First-principles data

amorphous InGaZnO4 of low density (5.24 g/cm³), In atom (neighbours O at 2.02, 2.06, 2.15, 2.15 and 2.34 Å; nearest metal Ga at 3.11 Å; 4.47 Å from the defect) at an O vacancy (charge +1; the missing O was bonded to 1 Ga and 3 Zn; nearest metals Ga at 1.8 Å, Zn at 2.5 Å, Zn at 2.5 Å, Zn at 2.7 Å and Zn at 3.7 Å) by HSE06 on r²SCAN geometries (remark: not checked against measurements; a learned potential made the glass; this method's Ga and In couplings were 30 to 70% too small in two measured radicals; the isotropic part lacks core polarization; this form is never the stable one in HSE06) => ¹¹⁵In isotropic hyperfine coupling constant 66.8 MHz, smallest-magnitude principal value of the ¹¹⁵In hyperfine tensor 63.0 MHz, principal value of A(¹¹⁵In) with the second-largest magnitude 63.3 MHz, A_max(¹¹⁵In) (hyperfine principal value of largest magnitude) 74.2 MHz
amorphous 1:3:6 indium-gallium-zinc oxide, In atom (neighbours O at 2.08, 2.14, 2.14, 2.16 and 2.19 Å; nearest metal Zn at 3.17 Å; 5.1 Å from the defect) at an O vacancy (charge +1; the missing O was bonded to 1 In, 1 Ga and 2 Zn; nearest metals Ga at 1.9 Å, Zn at 2.0 Å, Zn at 2.3 Å, In at 2.8 Å and Ga at 3.5 Å) by LAK on r²SCAN geometries (remark: not checked against measurements; a learned potential made the glass; the isotropic part lacks core polarization; this form is never the stable one in HSE06) => ¹¹⁵In isotropic hyperfine coupling constant 77.9 MHz, smallest-magnitude principal value of the ¹¹⁵In hyperfine tensor 75.7 MHz, principal value of A(¹¹⁵In) with the second-largest magnitude 75.8 MHz, A_max(¹¹⁵In) (hyperfine principal value of largest magnitude) 82.1 MHz
amorphous In-Ga-Zn oxide (In:Ga:Zn = 1:1:2), In atom (neighbours O at 2.07, 2.14, 2.18, 2.22, 2.31 and 2.32 Å; nearest metal Zn at 2.99 Å; 4.77 Å from the defect) at an O vacancy holding one H (charge 0; as H on metal; the missing O was bonded to 2 In and 2 Zn; nearest metals In at 1.9 Å, Zn at 2.0 Å, Zn at 2.2 Å, In at 2.7 Å and Zn at 3.5 Å) by LAK on r²SCAN geometries (remark: not checked against measurements; a learned potential made the glass; the isotropic part lacks core polarization; this form is never the stable one in HSE06) => ¹¹⁵In isotropic hyperfine coupling constant 47.1 MHz, smallest-magnitude principal value of the ¹¹⁵In hyperfine tensor 46.4 MHz, principal value of A(¹¹⁵In) with the second-largest magnitude 46.9 MHz, A_max(¹¹⁵In) (hyperfine principal value of largest magnitude) 47.9 MHz
amorphous 3:1:2 indium-gallium-zinc oxide, In atom (neighbours O at 2.12, 2.12 and 2.16 Å; H at 2.25 Å; nearest metal In at 3.11 Å; 1.95 Å from the defect) with the most spin in its sphere at an O vacancy holding one H (charge 0; as H on metal; the missing O was bonded to 3 In; nearest metals In at 2.0 Å, In at 2.2 Å, In at 2.4 Å, Zn at 3.4 Å and Zn at 3.5 Å) by LAK on r²SCAN geometries (remark: not checked against measurements; a learned potential made the glass; it may ionize in a larger cell; the isotropic part lacks core polarization; this form is never the stable one in HSE06) => ¹¹⁵In isotropic hyperfine coupling constant 7444 MHz, smallest-magnitude principal value of the ¹¹⁵In hyperfine tensor 7361 MHz, principal value of A(¹¹⁵In) with the second-largest magnitude 7370 MHz, A_max(¹¹⁵In) (hyperfine principal value of largest magnitude) 7601 MHz
amorphous In-Zn oxide (In:Zn = 5:1), In atom (neighbours O at 2.02, 2.11, 2.20 and 2.22 Å; nearest metal Zn at 2.77 Å; 1.6 Å from the defect) with the most spin in its sphere at an O vacancy (charge +1; the missing O was bonded to 2 In and 1 Zn; nearest metals In at 1.6 Å, Zn at 2.1 Å, In at 2.5 Å, In at 2.6 Å and Zn at 2.7 Å) by HSE06 on r²SCAN geometries (remark: not checked against measurements; a learned potential made the glass; it may ionize in a larger cell; this method's Ga and In couplings were 30 to 70% too small in two measured radicals; the isotropic part lacks core polarization; this form is never the stable one in HSE06) => ¹¹⁵In isotropic hyperfine coupling constant 1954 MHz, smallest-magnitude principal value of the ¹¹⁵In hyperfine tensor 1888 MHz, principal value of A(¹¹⁵In) with the second-largest magnitude 1895 MHz, A_max(¹¹⁵In) (hyperfine principal value of largest magnitude) 2080 MHz
amorphous 4:2:3 indium-gallium-zinc oxide, In atom (neighbours O at 2.06, 2.12, 2.15, 2.18 and 2.57 Å; nearest metal Ga at 3.08 Å; 2.17 Å from the defect) at an O vacancy (charge +1; the missing O was bonded to 3 In; nearest metals In at 1.9 Å, In at 2.2 Å, In at 2.3 Å, Ga at 3.0 Å and Zn at 3.1 Å) by HSE06 on r²SCAN geometries (remark: not checked against measurements; a learned potential made the glass; it may ionize in a larger cell; this method's Ga and In couplings were 30 to 70% too small in two measured radicals; the isotropic part lacks core polarization; this form is never the stable one in HSE06) => ¹¹⁵In isotropic hyperfine coupling constant 678 MHz, smallest-magnitude principal value of the ¹¹⁵In hyperfine tensor 655 MHz, principal value of A(¹¹⁵In) with the second-largest magnitude 656 MHz, A_max(¹¹⁵In) (hyperfine principal value of largest magnitude) 722 MHz
amorphous In-Ga-O with In:Ga = 1:2, In atom (neighbours O at 2.08, 2.13, 2.17, 2.18, 2.25 and 2.36 Å; nearest metal Ga at 2.98 Å; 6.02 Å from the defect) at an O vacancy holding one H (charge 0; as H on metal; the missing O was bonded to 2 In and 1 Ga; nearest metals Ga at 1.6 Å, In at 2.2 Å, In at 2.7 Å, Ga at 3.1 Å and Ga at 3.4 Å) by HSE06 on r²SCAN geometries (remark: not checked against measurements; a learned potential made the glass; this method's Ga and In couplings were 30 to 70% too small in two measured radicals; the isotropic part lacks core polarization; this form is never the stable one in HSE06) => ¹¹⁵In isotropic hyperfine coupling constant 229 MHz, smallest-magnitude principal value of the ¹¹⁵In hyperfine tensor 222 MHz, principal value of A(¹¹⁵In) with the second-largest magnitude 223 MHz, A_max(¹¹⁵In) (hyperfine principal value of largest magnitude) 243 MHz
amorphous 1:1:4 indium-gallium-zinc oxide, In atom (neighbours O at 2.11, 2.12, 2.13, 2.25 and 2.25 Å; nearest metal Ga at 3.25 Å; 4.98 Å from the defect) at an O vacancy (charge +1; the missing O was bonded to 4 Zn; nearest metals Zn at 1.9 Å, Zn at 1.9 Å, Zn at 2.7 Å, Zn at 2.7 Å and Zn at 3.4 Å) by LAK on r²SCAN geometries (remark: not checked against measurements; a learned potential made the glass; it may ionize in a larger cell; the isotropic part lacks core polarization; this form is never the stable one in HSE06) => ¹¹⁵In isotropic hyperfine coupling constant 71.0 MHz, smallest-magnitude principal value of the ¹¹⁵In hyperfine tensor 70.0 MHz, principal value of A(¹¹⁵In) with the second-largest magnitude 70.0 MHz, A_max(¹¹⁵In) (hyperfine principal value of largest magnitude) 75.0 MHz
amorphous 2:1:1 indium-gallium-zinc oxide, In atom (neighbours O at 2.16, 2.21, 2.22, 2.24, 2.25 and 2.29 Å; nearest metal Ga at 3.13 Å; 4.91 Å from the defect) at an O vacancy (charge +1; the missing O was bonded to 1 In, 1 Ga and 1 Zn; nearest metals Zn at 1.7 Å, Ga at 2.0 Å, In at 2.2 Å, Ga at 2.8 Å and Zn at 3.5 Å) by HSE06 on r²SCAN geometries (remark: not checked against measurements; a learned potential made the glass; it may ionize in a larger cell; this method's Ga and In couplings were 30 to 70% too small in two measured radicals; the isotropic part lacks core polarization; this form is never the stable one in HSE06) => ¹¹⁵In isotropic hyperfine coupling constant 44.7 MHz, smallest-magnitude principal value of the ¹¹⁵In hyperfine tensor 43.2 MHz, principal value of A(¹¹⁵In) with the second-largest magnitude 43.5 MHz, A_max(¹¹⁵In) (hyperfine principal value of largest magnitude) 47.4 MHz
amorphous In-Ga oxide (In:Ga = 1:1), In atom (neighbours O at 2.07, 2.10, 2.12, 2.22, 2.33 and 2.40 Å; nearest metal Ga at 2.98 Å; 5.49 Å from the defect) at an O vacancy (charge +1; the missing O was bonded to 2 In and 1 Ga; nearest metals In at 2.0 Å, In at 3.0 Å, Ga at 3.1 Å, Ga at 3.2 Å and Ga at 3.3 Å) by HSE06 on r²SCAN geometries (remark: not checked against measurements; a learned potential made the glass; this method's Ga and In couplings were 30 to 70% too small in two measured radicals; the isotropic part lacks core polarization; this form is never the stable one in HSE06) => ¹¹⁵In isotropic hyperfine coupling constant 51.7 MHz, smallest-magnitude principal value of the ¹¹⁵In hyperfine tensor 50.0 MHz, principal value of A(¹¹⁵In) with the second-largest magnitude 50.4 MHz, A_max(¹¹⁵In) (hyperfine principal value of largest magnitude) 54.8 MHz
amorphous 5:1:3 indium-gallium-zinc oxide, In atom (neighbours O at 2.07, 2.09, 2.12, 2.17 and 2.35 Å; nearest metal Zn at 2.95 Å; 4.14 Å from the defect) at an O vacancy (charge +1; the missing O was bonded to 4 In; nearest metals In at 1.9 Å, In at 2.1 Å, In at 2.1 Å, In at 2.5 Å and Zn at 3.2 Å) by LAK on r²SCAN geometries (remark: not checked against measurements; a learned potential made the glass; the structure isn't a minimum in HSE06; it may ionize in a larger cell; the isotropic part lacks core polarization; this form is never the stable one in HSE06) => ¹¹⁵In isotropic hyperfine coupling constant 83.0 MHz, smallest-magnitude principal value of the ¹¹⁵In hyperfine tensor 80.0 MHz, principal value of A(¹¹⁵In) with the second-largest magnitude 80.0 MHz, A_max(¹¹⁵In) (hyperfine principal value of largest magnitude) 88.0 MHz
amorphous 10:1:1 indium-gallium-zinc oxide, In atom (neighbours O at 2.09, 2.10, 2.13, 2.26 and 2.27 Å; nearest metal In at 3.23 Å; 2.27 Å from the defect) at an O vacancy (charge +1; the missing O was bonded to 3 In; nearest metals In at 2.0 Å, In at 2.2 Å, In at 2.3 Å, In at 3.1 Å and In at 3.6 Å) by r²SCAN (remark: not checked against measurements; a learned potential made the glass; it may ionize in a larger cell; this method's Ga and In couplings were 30 to 70% too small in two measured radicals; the isotropic part lacks core polarization; this form is never the stable one in HSE06) => ¹¹⁵In isotropic hyperfine coupling constant 314 MHz, smallest-magnitude principal value of the ¹¹⁵In hyperfine tensor 301 MHz, principal value of A(¹¹⁵In) with the second-largest magnitude 302 MHz, A_max(¹¹⁵In) (hyperfine principal value of largest magnitude) 339 MHz
amorphous 3:2:1 indium-gallium-zinc oxide, In atom (neighbours O at 2.05, 2.13, 2.13, 2.19 and 2.22 Å; nearest metal In at 3.06 Å; 4.76 Å from the defect) at an O vacancy (charge +1; the missing O was bonded to 1 In and 2 Ga; nearest metals In at 2.1 Å, Ga at 2.2 Å, Ga at 2.4 Å, Ga at 3.2 Å and In at 3.8 Å) by HSE06 on r²SCAN geometries (remark: not checked against measurements; a learned potential made the glass; this method's Ga and In couplings were 30 to 70% too small in two measured radicals; the isotropic part lacks core polarization; this form is never the stable one in HSE06) => ¹¹⁵In isotropic hyperfine coupling constant 41.7 MHz, smallest-magnitude principal value of the ¹¹⁵In hyperfine tensor 40.4 MHz, principal value of A(¹¹⁵In) with the second-largest magnitude 40.6 MHz, A_max(¹¹⁵In) (hyperfine principal value of largest magnitude) 44.2 MHz
amorphous In-Zn oxide (In:Zn = 1:1), In atom (neighbours O at 2.13, 2.14, 2.19, 2.19, 2.27 and 2.37 Å; nearest metal Zn at 2.87 Å; 4.28 Å from the defect) at an O vacancy (charge +1; the missing O was bonded to 1 In and 2 Zn; nearest metals Zn at 1.8 Å, In at 2.0 Å, Zn at 2.3 Å, Zn at 3.4 Å and Zn at 3.5 Å) by LAK on r²SCAN geometries (remark: not checked against measurements; a learned potential made the glass; the isotropic part lacks core polarization; this form is never the stable one in HSE06) => ¹¹⁵In isotropic hyperfine coupling constant -26.9 MHz, smallest-magnitude principal value of the ¹¹⁵In hyperfine tensor -26.4 MHz, principal value of A(¹¹⁵In) with the second-largest magnitude -27.0 MHz, A_max(¹¹⁵In) (hyperfine principal value of largest magnitude) -27.3 MHz
amorphous 5:1:6 indium-gallium-zinc oxide, In atom (neighbours O at 2.09, 2.10, 2.12, 2.15 and 2.28 Å; nearest metal Zn at 3.01 Å; 4.16 Å from the defect) at interstitial H (charge 0; as H on metal; nearest metals Zn at 1.8 Å, Zn at 1.9 Å, In at 2.1 Å, Zn at 2.1 Å and In at 3.2 Å) by LAK on r²SCAN geometries (remark: a learned potential made the glass; the structure isn't a minimum in HSE06; the isotropic part lacks core polarization; this form is never the stable one in HSE06) => ¹¹⁵In isotropic hyperfine coupling constant -50.5 MHz, smallest-magnitude principal value of the ¹¹⁵In hyperfine tensor -42.7 MHz, principal value of A(¹¹⁵In) with the second-largest magnitude -53.4 MHz, A_max(¹¹⁵In) (hyperfine principal value of largest magnitude) -55.3 MHz
amorphous 3:1:1 indium-gallium-zinc oxide, In atom (neighbours O at 2.07, 2.07, 2.08, 2.24 and 2.37 Å; nearest metal Zn at 3.10 Å; 3.65 Å from the defect) at an O vacancy (charge +1; the missing O was bonded to 2 In and 1 Zn; nearest metals In at 1.5 Å, In at 2.5 Å, Zn at 2.7 Å, Ga at 3.2 Å and In at 3.5 Å) by LAK on r²SCAN geometries (remark: not checked against measurements; a learned potential made the glass; the isotropic part lacks core polarization; this form is never the stable one in HSE06) => ¹¹⁵In isotropic hyperfine coupling constant 72.8 MHz, smallest-magnitude principal value of the ¹¹⁵In hyperfine tensor 70.1 MHz, principal value of A(¹¹⁵In) with the second-largest magnitude 70.5 MHz, A_max(¹¹⁵In) (hyperfine principal value of largest magnitude) 77.7 MHz
amorphous In-Zn oxide (In:Zn = 1:2), In atom (neighbours O at 2.10, 2.10, 2.12, 2.13, 2.37 and 2.52 Å; nearest metal In at 3.05 Å; 4.2 Å from the defect) at an O vacancy (charge +1; the missing O was bonded to 2 In and 2 Zn; nearest metals In at 1.8 Å, Zn at 2.0 Å, In at 2.6 Å, Zn at 3.0 Å and Zn at 3.0 Å) by r²SCAN (remark: not checked against measurements; a learned potential made the glass; this method's Ga and In couplings were 30 to 70% too small in two measured radicals; the isotropic part lacks core polarization; this form is never the stable one in HSE06) => ¹¹⁵In isotropic hyperfine coupling constant 18.5 MHz, smallest-magnitude principal value of the ¹¹⁵In hyperfine tensor 17.3 MHz, principal value of A(¹¹⁵In) with the second-largest magnitude 17.8 MHz, A_max(¹¹⁵In) (hyperfine principal value of largest magnitude) 20.5 MHz
amorphous 4:1:1 indium-gallium-zinc oxide, In atom (neighbours O at 2.05, 2.10, 2.12, 2.14 and 2.18 Å; nearest metal Zn at 2.99 Å; 2.8 Å from the defect) at interstitial H (charge 0; as H on metal; nearest metals Zn at 2.0 Å, In at 2.2 Å, Zn at 2.6 Å, In at 2.8 Å and In at 3.1 Å) by LAK on r²SCAN geometries (remark: a learned potential made the glass; the structure isn't a minimum in HSE06; the isotropic part lacks core polarization; this form is never the stable one in HSE06) => ¹¹⁵In isotropic hyperfine coupling constant -58.8 MHz, smallest-magnitude principal value of the ¹¹⁵In hyperfine tensor -56.5 MHz, principal value of A(¹¹⁵In) with the second-largest magnitude -59.3 MHz, A_max(¹¹⁵In) (hyperfine principal value of largest magnitude) -60.6 MHz
amorphous In-Ga-O with In:Ga = 3:1, In atom (neighbours O at 2.06, 2.09, 2.09 and 2.10 Å; nearest metal Ga at 3.18 Å; 2.3 Å from the defect) at an O vacancy (charge +1; the missing O was bonded to 4 In; nearest metals In at 2.0 Å, In at 2.3 Å, In at 2.6 Å, In at 3.4 Å and In at 3.9 Å) by HSE06 on r²SCAN geometries (remark: not checked against measurements; a learned potential made the glass; it may ionize in a larger cell; this method's Ga and In couplings were 30 to 70% too small in two measured radicals; the isotropic part lacks core polarization; this form is never the stable one in HSE06) => ¹¹⁵In isotropic hyperfine coupling constant 584 MHz, smallest-magnitude principal value of the ¹¹⁵In hyperfine tensor 562 MHz, principal value of A(¹¹⁵In) with the second-largest magnitude 564 MHz, A_max(¹¹⁵In) (hyperfine principal value of largest magnitude) 625 MHz
amorphous 2:3:1 indium-gallium-zinc oxide, In atom (neighbours O at 2.10, 2.17, 2.23 and 2.36 Å; H at 1.80 Å; nearest metal Ga at 3.17 Å; 1.8 Å from the defect) at an O vacancy holding one H (charge 0; as H on metal; the missing O was bonded to 1 In, 1 Ga and 1 Zn; nearest metals In at 1.9 Å, Zn at 2.1 Å, Ga at 2.3 Å, In at 3.3 Å and In at 3.4 Å) by LAK on r²SCAN geometries (remark: not checked against measurements; a learned potential made the glass; it may ionize in a larger cell; the isotropic part lacks core polarization; this form is never the stable one in HSE06) => ¹¹⁵In isotropic hyperfine coupling constant -390 MHz, smallest-magnitude principal value of the ¹¹⁵In hyperfine tensor -361 MHz, principal value of A(¹¹⁵In) with the second-largest magnitude -398 MHz, A_max(¹¹⁵In) (hyperfine principal value of largest magnitude) -410 MHz
amorphous In-Ga-O with In:Ga = 1:5, In atom (neighbours O at 2.08, 2.08, 2.17, 2.22 and 2.29 Å; H at 2.38 Å; nearest metal Ga at 3.06 Å; 2.38 Å from the defect) at an O vacancy holding two H (charge +1; as H2; the missing O was bonded to 1 In and 2 Ga; nearest metals Ga at 1.9 Å, Ga at 2.2 Å, In at 2.4 Å, Ga at 3.3 Å and Ga at 3.6 Å) by HSE06 on r²SCAN geometries (remark: not checked against measurements; a learned potential made the glass; this method's Ga and In couplings were 30 to 70% too small in two measured radicals; the isotropic part lacks core polarization; this form is never the stable one in HSE06) => ¹¹⁵In isotropic hyperfine coupling constant 210 MHz, smallest-magnitude principal value of the ¹¹⁵In hyperfine tensor 195 MHz, principal value of A(¹¹⁵In) with the second-largest magnitude 197 MHz, A_max(¹¹⁵In) (hyperfine principal value of largest magnitude) 239 MHz
amorphous 1:2:1 indium-gallium-zinc oxide, In atom (neighbours O at 2.09, 2.10, 2.13 and 2.22 Å; H at 2.23 Å; nearest metal Ga at 2.76 Å; 1.84 Å from the defect) at an O vacancy holding one H (charge 0; as H on metal; the missing O was bonded to 1 In, 2 Ga and 1 Zn; nearest metals Ga at 1.7 Å, In at 1.8 Å, Ga at 2.1 Å, Zn at 2.6 Å and Zn at 3.6 Å) by HSE06 on r²SCAN geometries (remark: not checked against measurements; a learned potential made the glass; this method's Ga and In couplings were 30 to 70% too small in two measured radicals; the isotropic part lacks core polarization; this form is never the stable one in HSE06) => ¹¹⁵In isotropic hyperfine coupling constant 1470 MHz, smallest-magnitude principal value of the ¹¹⁵In hyperfine tensor 1397 MHz, principal value of A(¹¹⁵In) with the second-largest magnitude 1402 MHz, A_max(¹¹⁵In) (hyperfine principal value of largest magnitude) 1610 MHz
amorphous In-Ga-Zn oxide (In:Ga:Zn = 1:3:2), In atom (neighbours O at 2.04, 2.10, 2.14, 2.15 and 2.23 Å; nearest metal Ga at 3.01 Å; 4.62 Å from the defect) at an O vacancy (charge +1; the missing O was bonded to 1 In and 2 Ga; nearest metals Ga at 1.8 Å, Ga at 1.8 Å, In at 2.5 Å, Ga at 3.0 Å and Zn at 3.2 Å) by r²SCAN (remark: not checked against measurements; a learned potential made the glass; this method's Ga and In couplings were 30 to 70% too small in two measured radicals; the isotropic part lacks core polarization; this form is never the stable one in HSE06) => ¹¹⁵In isotropic hyperfine coupling constant 36.9 MHz, smallest-magnitude principal value of the ¹¹⁵In hyperfine tensor 35.5 MHz, principal value of A(¹¹⁵In) with the second-largest magnitude 35.7 MHz, A_max(¹¹⁵In) (hyperfine principal value of largest magnitude) 39.4 MHz
amorphous In-Ga-Zn oxide (In:Ga:Zn = 2:1:3), In atom (neighbours O at 2.12, 2.13, 2.13, 2.16 and 2.18 Å; nearest metal Zn at 3.13 Å; 4.85 Å from the defect) at an O vacancy (charge +1; the missing O was bonded to 3 In and 1 Zn; nearest metals Zn at 1.9 Å, In at 2.1 Å, In at 2.6 Å, In at 2.6 Å and In at 3.2 Å) by r²SCAN (remark: not checked against measurements; a learned potential made the glass; it may ionize in a larger cell; this method's Ga and In couplings were 30 to 70% too small in two measured radicals; the isotropic part lacks core polarization; this form is never the stable one in HSE06) => ¹¹⁵In isotropic hyperfine coupling constant 79.8 MHz, smallest-magnitude principal value of the ¹¹⁵In hyperfine tensor 77.1 MHz, principal value of A(¹¹⁵In) with the second-largest magnitude 77.5 MHz, A_max(¹¹⁵In) (hyperfine principal value of largest magnitude) 84.7 MHz
amorphous In-Zn-O with In:Zn = 2:1, In atom (neighbours O at 2.05, 2.12, 2.18, 2.29, 2.31 and 2.54 Å; nearest metal In at 3.23 Å; 4.47 Å from the defect) at an O vacancy (charge +1; the missing O was bonded to 4 In; nearest metals In at 1.7 Å, In at 2.4 Å, In at 2.5 Å, In at 2.8 Å and Zn at 3.6 Å) by r²SCAN (remark: not checked against measurements; a learned potential made the glass; it may ionize in a larger cell; this method's Ga and In couplings were 30 to 70% too small in two measured radicals; the isotropic part lacks core polarization; this form is never the stable one in HSE06) => ¹¹⁵In isotropic hyperfine coupling constant 59.4 MHz, smallest-magnitude principal value of the ¹¹⁵In hyperfine tensor 58.1 MHz, principal value of A(¹¹⁵In) with the second-largest magnitude 58.7 MHz, A_max(¹¹⁵In) (hyperfine principal value of largest magnitude) 61.5 MHz
amorphous In-Ga oxide (In:Ga = 2:1), In atom (neighbours O at 2.07, 2.08, 2.14, 2.28 and 2.29 Å; nearest metal In at 3.04 Å; 2.19 Å from the defect) at an O vacancy (charge +1; the missing O was bonded to 4 In; nearest metals In at 2.1 Å, In at 2.2 Å, In at 2.4 Å, In at 2.5 Å and Ga at 3.4 Å) by HSE06 on r²SCAN geometries (remark: not checked against measurements; a learned potential made the glass; it may ionize in a larger cell; this method's Ga and In couplings were 30 to 70% too small in two measured radicals; the isotropic part lacks core polarization; this form is never the stable one in HSE06) => ¹¹⁵In isotropic hyperfine coupling constant 711 MHz, smallest-magnitude principal value of the ¹¹⁵In hyperfine tensor 688 MHz, principal value of A(¹¹⁵In) with the second-largest magnitude 690 MHz, A_max(¹¹⁵In) (hyperfine principal value of largest magnitude) 754 MHz